Simulation summary

| crystal | symmetry | system | theory | remark | result | experiment |
|---|---|---|---|---|---|---|
| Mg1 Nb2 Ni3 | P4/mmm, tetragonal | biaxial ε$_{∥}$ = +0.8%, (001) plane | GGA-PBEsol | - | theoretical energy band gap 0.00 eV | - |
| Rb2AuCl | Fm-3m | - | PET-OMat-S (machine-learned potential) | - | mean atomic volume 35.3 Å³ per atom | - |
| Ba1 I6 K2 Sn1 | R3, rhombohedral | +1.6% uniaxial deformation along [11-20], cell otherwise fixed | MACE-MPA-0 (machine-learned potential) | - | total energy per atom referenced to zero strain 0.819 meV/atom; longitudinal stress in uniaxial tension (+) or compression (−) 0.326 GPa | - |
| Ag5 O3 Zr1 | P31m, trigonal | - | AM05 | - | density of states within about 0.2 eV of the Fermi energy 0.151 states/eV per atom; C$_{11}$ 109.8 GPa; C$_{12}$ 71.19 GPa; C$_{13}$ 67.21 GPa; C$_{33}$ 156.0 GPa; C$_{44}$ 10.17 GPa | - |
| Ag1 Au1 In1 Y1 | F-43m, cubic | - | LDA | doubtful | mean magnitude of the group velocity on the Fermi surface 7.765 10⁵ m/s | - |
| Ca1 Cl6 Ge1 Na2 | R3, rhombohedral | at 2 GPa | r²SCAN | without LO-TO splitting | ω$_{max}$(Γ) 255 cm⁻¹ | - |
| Ba1 Ga2 La1 Zn2 | P-3m1, trigonal | - | SevenNet-l3i5 (machine-learned potential) | - | C$_{44}$ 9.91 GPa; Poisson's ratio ν$_{H}$ in the Hill approximation 0.348; longitudinal sound velocity v$_{l}$ (polycrystalline) 3.274 km s⁻¹; S-wave velocity of the polycrystalline material 1.581 km s⁻¹; Debye temperature from elastic constants 177.5 K | - |
| In2C3N6 | C2/m | +3% uniaxial strain along [100] | GGA-PBEsol | - | total energy per atom referenced to zero strain 1.984 meV/atom; longitudinal stress in uniaxial tension (+) or compression (−) 1.805 GPa | - |
| Cd3 Se2 Sn2 Te3 | R3m, rhombohedral | - | r2SCAN+rVV10 | - | E$_{form}$ -0.43 eV per atom | - |
| ordered HfS$_{1.25}$Se$_{0.75}$ | Pm, monoclinic | - | optB88-vdW | doubtful: it includes the strain energy of another functional's geometry | E$_{form}$ -1.72 eV per atom | - |
| ordered Hg$_{0.8}$Zn$_{0.2}$S | I-4m2, tetragonal | +0.5% strain applied along the [100] axis | HSE | - | mean atomic volume 24.7 Å³ per atom | - |
| Y6InBiC2 | Fm-3m | - | HSE12 | - | maximum zone-centre phonon frequency ω$_{max}$ of the modelled cell 477.6 cm⁻¹; Poisson's ratio ν$_{H}$ in the Hill approximation 0.185; longitudinal sound velocity v$_{l}$ (polycrystalline) 5.287 km s⁻¹; S-wave velocity of the polycrystalline material 3.287 km s⁻¹; Debye temperature from elastic constants 376.6 K | - |
| Cd6 Hg1 Se3 Te4 | R3m, rhombohedral | - | HSEsol | - | theoretical E$_{g}$^dir 0.696 eV; hole effective mass m$_{h}$* harmonically averaged over directions 0.219 m_0 | - |
| Co4 Cu2 Ni3 Pt3 | I4/mmm, tetragonal | - | HSE | - | E$_{form}$ -0.28 eV per atom | - |
| Cu2 V1 Zn3 | P4/mmm, tetragonal | - | HISS+SOC | - | theoretical energy band gap 0.00 eV | - |
| Ag1 Mg1 Sn1 | I4mm, tetragonal | - | r²SCAN | - | ρ 6.566 g/cm³; average nearest-neighbor distance ⟨d$_{NN}$⟩ 2.955 Å; a-axis length 3.191 Å; unit cell dimension c 12.47 Å; mean Mg-site bond distance (CN = 12) 3.093 Å | - |
| ilmenite TiFeO$_{3}$ | - | - | HISS | - | highest spin magnetic moment among all atomic sites 3.601 μB | ordered moment 4 μB (for Fe, approximate, neutron diffraction) |
| As1 Au1 Sr2 | R-3m, rhombohedral | - | r²SCAN | - | hole effective mass m$_{h}$* harmonically averaged over directions 0.456 m_0 | - |
| Ag1 Co1 Sn4 | P4/mmm, tetragonal | - | LAK | - | density of states within about 0.2 eV of the Fermi energy 0.557 states/eV per atom | - |
| CaZnO2 | P4/mmm | - | r2SCAN+rVV10 | - | E$_{form}$ -2.26 eV per atom | - |
| Y2BiO2 | I4/mmm | -1.2% biaxial strain in the (100) plane | SevenNet-l3i5 (machine-learned potential) | without LO-TO splitting | ω$_{max}$(Γ) 499 cm⁻¹ | - |
| Ba2 Cd1 F6 | Immm, orthorhombic | - | optB88-vdW | doubtful: it includes the strain energy of another functional's geometry | E$_{form}$ -3.50 eV per atom | - |
| Pd3InSnBi | R3 | - | OFR2 | - | mean atomic volume 20.3 Å³ per atom | - |
| Al2 S1 Te2 | Imm2, orthorhombic | - | SCAN+rVV10 | - | average electron effective mass 0.37 m_0 | - |
| rhombohedral BiAlO$_{3}$ | R3c, rhombohedral | - | PET-OMat-S (machine-learned potential) | - | mean atomic volume 11.4 Å³ per atom | - |
| B1 O3 P1 Sr3 | P6$_{3}$/mmc, hexagonal | - | LDA | - | E$_{form}$ -2.69 eV per atom | - |
| Ir2 Mo1 Ta1 | I-4m2, tetragonal | at the lattice parameters of TaFeIr$_{2}$ | HSE12s | - | density of states within about 0.2 eV of the Fermi energy 0.627 states/eV per atom; mean magnitude of the group velocity on the Fermi surface 4.340 10⁵ m/s | - |
| Ca2 O7 Sb2 | P-1, triclinic | - | r²SCAN | without LO-TO splitting | ω$_{max}$(Γ) 794 cm⁻¹ | - |
| Al8 La1 Zn3 | P3m1, trigonal | - | r²SCAN | - | ρ 4.062 g/cm³; average nearest-neighbor distance ⟨d$_{NN}$⟩ 2.717 Å; a-axis length 5.467 Å; unit cell dimension c 8.701 Å; mean Zn-site bond distance (CN = 16) 3.205 Å | - |
| Cd1 In1 Li1 Se3 | Cm, monoclinic | biaxial ε$_{∥}$ = +1.2%, (001) plane | r2SCAN+D4 | - | one-third of the trace of the high-frequency dielectric tensor 5.747; directionally averaged long-wavelength refractive index 2.397 | - |
| CsNaOsO4 | I-4 | -1% biaxial strain in the (100) plane | DSH | - | theoretical energy band gap 5.08 eV | - |
| GaGe2Sb | I-42d | at 3 GPa | PBEsol+D3(BJ) | - | density of states within about 0.2 eV of the Fermi energy 0.028 states/eV per atom | - |